{"formula": "Al(C2H5)3 adsorbed on Al/Co-terminated CoAl(110)", "xc": "optB88-vdW//rev-vdW-DF2", "remark": "the same calculation in rev-vdW-DF2 missed its lab check on binding energies; some starts fell apart, so it may be short-lived", "harmonic free energy of adsorption at 10 Pa (200 °C) [eV]": -0.25, "harmonic free energy of adsorption at 10 Pa (300 °C) [eV]": 0.04, "harmonic free energy of adsorption at 10 Pa (400 °C) [eV]": 0.32}
{"formula": "ordered Ge0.25Si0.75", "sg": "P-4m2", "case": "B at an interstitial site, ordered alloy", "xc": "r2SCAN with HSE06 band edges", "remark": "a lower state may be missing; such peaks were too low in GaN; this method missed its lab check on levels", "emission peak if radiative (hole capture at charge -1) [eV]": 0.55}
{"formula": "B2Ru3Y", "sg": "P6/mmm", "case": "after r2SCAN structural relaxation", "xc": "r2SCAN + Boltzmann transport with a constant mean free path", "remark": "not checked against measurements", "transverse orbital magnetoresistance Δρ/ρ (averaged over three axes, with field times mean free path at 100 T nm) [%]": 1.8, "transverse orbital magnetoresistance Δρ/ρ (averaged over three axes, with field times mean free path at 1000 T nm) [%]": 38, "longitudinal orbital magnetoresistance Δρ/ρ (averaged over three axes, with field times mean free path at 100 T nm) [%]": 0.86, "longitudinal orbital magnetoresistance Δρ/ρ (averaged over three axes, with field times mean free path at 1000 T nm) [%]": 16}
{"formula": "α-cristobalite SiO2(101) with 4.9 single silanols per nm²", "case": "O atom (in C2H6O2Si; bonded to C and Si; accepting an H bond from O; one of 2 alike) of the adsorbed product of the step O-Si(nPr)(OMe)2* + H → O-Si(OMe)2* + C3H8 (earlier: Si(nPr)(OMe)3 binds at O-H and loses OMe as MeOH), coverage 0.61 per nm²", "xc": "r2SCAN ΔSCF on r2SCAN+rVV10 geometries", "remark": "its lab check passed, but had no case like this; the product may have lower forms", "core-level O 1s binding energy (from the vacuum level of the adsorbate-free surface, calibrated to one measured line) [eV]": 538.47, "core-level O 1s binding-energy shift (relative to the substrate's own line) [eV]": 0.50, "initial-state part of the O 1s shift (relative to the substrate's own line) [eV]": 0.61, "final-state (screening) part of the O 1s shift (relative to the substrate's own line) [eV]": -0.11}
{"formula": "gaseous PH2I", "xc": "PBE0-D3(BJ)", "dipole moment [D]": 1.25, "HOMO energy [eV]": -7.23, "calculated HOMO-LUMO gap [eV]": 5.37, "zero-point energy [kJ/mol]": 46.5, "standard entropy at 298 K [J/(mol K)]": 276, "harmonic wavenumber of the strongest infrared band [cm-1]": 2410}
{"formula": "the 180° domain wall on (010) in polar orthorhombic (Pca21) Zr0.821Ce0.179O2", "case": "with the tetragonal pattern reversed and the polar layers in register, which is locally Pbca, one random arrangement of 168 sites", "xc": "r2SCAN on r2SCAN+rVV10 geometries", "remark": "not checked against measurements", "wall energy [mJ/m²]": -2, "mean barrier for the wall to move one step, held flat (with oxygen crossing the cation plane) [mJ/m²]": 278}
{"formula": "removal of one bromine atom from an isolated ReBr3 molecule to leave ReBr2", "xc": "r2SCAN-D4//ωB97X-D3(BJ)", "remark": "not checked against measurements", "bond dissociation energy at 0 K [eV]": 2.95}
{"formula": "m-zirconium oxide", "case": "substitutional H on the O site, threefold-coordinated O site, +1 charge state, free-carrier scattering neglected, defect concentration 1×10²⁰ cm⁻³, directionally averaged", "xc": "PBEsol (partly with r2SCAN force constants) + T-matrix and Boltzmann transport", "remark": "the same calculation in r2SCAN missed its lab check on dopants that give free carriers; the host's anharmonic force constants fit less well than usual", "lattice thermal conductivity at 300 K (with only the defect's mass change) [W/(m K)]": 10.7}
{"formula": "Rh(OAc)2⁻ + NH2 channel of dissociative attachment to Rh(NH2)(OAc)2 in the gas phase", "xc": "B2GP-PLYP-D3(BJ)//ωB97X-D3(BJ)", "remark": "not checked against measurements", "thermochemical threshold energy at 0 K [eV]": 0.25}
{"formula": "zinc blende AlN doped with 4.17% Yb on the cation sites", "case": "fully relaxed, single Al46Yb2N48 SQS", "xc": "r2SCAN", "remark": "not checked against measurements", "lattice constant a [Å]": 4.403}
{"formula": "IGZO", "sg": "P2/m", "case": "substitutional Mg on the Zn site adjacent to an O interstitial, cations ordered, energetically most favourable configuration at each charge", "xc": "DD-r2SCAN", "remark": "the supercell may bias an open shell's anisotropy; not checked against measurements", "slope of the formation energy with tensile biaxial strain in the (001) plane (charge +1, Fermi level at the valence band top) [meV/%]": -17, "slope of the formation energy with tensile strain under uniaxial stress along [100] (charge +1, Fermi level at the valence band top) [meV/%]": -15}
{"formula": "HF attack on Si(OH)3-OB(OH)3⁻, a cluster representing borosilicate glass, with Si–O bond breaking in aqueous medium", "case": "3 additional explicit water molecules, 1 M etchant, associative mechanism", "xc": "r2SCAN-D4/SMD//B3LYP-D4", "remark": "this method missed its lab check; the change with temperature is unreliable", "log10 of the Eyring rate per bond in s⁻¹ (80 °C, 1 mol/L of etchant)": 4.2}
{"formula": "magnesia", "sg": "Fm-3m", "case": "N at an interstitial site, under the most favourable growth conditions for the dopant, Δμ_N = -1.03 eV relative to the elemental phase", "xc": "r2SCAN with HSE06 band edges", "remark": "a lower state may be missing; not checked against measurements", "formation energy with Fermi level at valence band top (charge +1) [eV]": 5.00, "formation energy with Fermi level at valence band top (charge 0) [eV]": 7.48, "formation energy with Fermi level at valence band top (charge -1) [eV]": 11.42, "formation energy with Fermi level at valence band top (charge -2) [eV]": 18.38, "formation energy with Fermi level in mid gap [eV]": 7.48}
{"formula": "transfer of one hydrogen atom from CH3CH2OH* to the surface, leaving CH2CH2OH*, on Ru(0001) initially covered with 1.9 EtCp groups/nm²", "case": "A = 1.59 nm²", "xc": "r2SCAN+rVV10//rev-vdW-DF2", "remark": "the same calculation in rev-vdW-DF2 missed its lab check on clean surfaces' barriers", "activation barrier from the adsorbed reactant [eV]": 0.84, "reverse activation barrier from the separately adsorbed products [eV]": 1.13}
{"formula": "clean (0001) face of Al2O3 in the alpha phase", "case": "N atom (bonded to H and 2 C) of intact adsorbed pyrrole, at a coverage of 0.73/nm²", "xc": "PBEsol ΔSCF on r2SCAN+rVV10 geometries", "core-level N 1s binding energy (from the vacuum level of the adsorbate-free surface, calibrated to one measured line) [eV]": 405.90}
{"formula": "3C-SiC", "sg": "F-43m", "case": "Ta on C's site, charge +3, Ta relaxed off the site, like an interstitial beside a vacancy, no free-carrier scattering", "xc": "HSE06 (partly with r2SCAN force constants) + T-matrix and Boltzmann transport", "remark": "the same calculation in r2SCAN missed its lab check on dopants that give free carriers; the defect's scattering is probably a little low; may not be converged in the phonon mesh; rough, as it's largely extrapolated to long waves", "lattice thermal conductivity at 300 K (1e21 defects/cm³) [W/(m K)]": 33.6}